First-principles data

When a complex of Be substituting for Si and Ti substituting for Si in 4H-carborundum (on a hexagonal Si lattice site and a quasi-cubic Si lattice site, respectively, total spin moment 2 μB in the 0 charge state and 1 μB in the -1 charge state) is calculated with HISS (remark: the spin is unsure; such values missed their lab check), the full width at half maximum of the emission band at 0 K for electron capture at charge 0 is 0.48 eV.

When F substituting for O in cubic yttrium(III) oxide (total magnetization (μB): 0 for q = +1, 1 for q = 0) is calculated with HISS (remark: the host also self-traps holes; such values missed their lab check), the full width at half maximum of the emission band at 0 K for hole capture at charge 0 is 0.58 eV.

When Os substituting for Ti in rutile titania (total magnetization (μB): 0 for q = +4, 1 for q = +3) is calculated with HISS (remark: an unsure charge correction; depends on the cell's size; such values missed their lab check), the full width at half maximum of the emission band at 0 K for electron capture at charge +4 is 0.49 eV.

We ran r2SCAN on Re on Al's site in alpha-Al2O3 in R-3c (net spin 3 μB at charge +1 and 2 μB at charge 0) (remark: such values missed their lab check) and found that its full width at half maximum of the emission band at 0 K for electron capture at charge +1 is 0.71 eV and its full width at half maximum of the emission band at 0 K for hole capture at charge 0 is 0.72 eV.

When N on O's site in ZrSiO4 in I41/amd (net spin 1 μB at charge 0 and 0 μB at charge -1) is calculated with r2SCAN (remark: such values missed their lab check), the full width at half maximum of the emission band at 0 K for electron capture at charge 0 is 0.59 eV.

When As substituting for Ga in β-gallia (6-fold O-coordinated Ga site, mean distance 2.00 Å, total magnetic moment 1 μB for q = +1 and 0 μB for q = 0, metastable configuration for q = +1) is calculated with DD-r2SCAN (remark: one charge is never the lowest (negative U); such values missed their lab check), the full width at half maximum of the emission band at 0 K for electron capture at charge +1 is 0.55 eV.

We ran DD-r2SCAN on Ir substituting for Ga in gallium(III) phosphide (GaP) (net spin moment: 0 μB for charge 0, 1 μB for charge -1, metastable defect configuration for charge -1) (remark: the spin is unsure; a lower electronic state was found; such values missed their lab check) and found that its full width at half maximum of the emission band at 0 K for electron capture at charge 0 is 0.11 eV and its full width at half maximum of the emission band at 0 K for hole capture at charge -1 is 0.14 eV.

We ran DD-r2SCAN on a germanium divacancy in zinc-blende SiGe (ordered compound, not a random alloy, M_tot(q = -1) = 1 μB, M_tot(q = -2) = 0 μB) (remark: the same atoms are lower as another defect; such values missed their lab check) and found that its full width at half maximum of the emission band at 0 K for electron capture at charge -1 is 0.15 eV and its full width at half maximum of the emission band at 0 K for hole capture at charge -2 is 0.06 eV.

When Bi substituting for Sn in rutile stannic oxide (total magnetization (μB): 1 for q = 0, 0 for q = -1) is calculated with r2SCAN (remark: such values missed their lab check), the full width at half maximum of the emission band at 0 K for hole capture at charge -1 is 0.48 eV.

We ran r2SCAN on a complex of Ti substituting for Si and an interstitial H atom in beta-trisilicon tetranitride (net spin moment: 0 μB for charge +1, 1 μB for charge 0, metastable defect configuration for charge 0) (remark: such values missed their lab check) and found that its full width at half maximum of the emission band at 0 K for electron capture at charge +1 is 0.56 eV and its full width at half maximum of the emission band at 0 K for hole capture at charge 0 is 0.57 eV.

We ran DD-r2SCAN on interstitial C in C in Fd-3m (net spin 1 μB at charge -1 and 0 μB at charge -2, in a metastable form at charge -2) (remark: one charge would lose its carrier to a band; such values missed their lab check) and found that its full width at half maximum of the emission band at 0 K for hole capture at charge -2 is 0.18 eV.

When a complex of Sn substituting for Hf and Ta substituting for Hf in monoclinic hafnium dioxide in P21/c (total magnetization (μB): 1 for q = 0, 0 for q = -1) is calculated with DD-r2SCAN (remark: one charge is never the lowest (negative U); such values missed their lab check), the full width at half maximum of the emission band at 0 K for electron capture at charge 0 is 0.52 eV.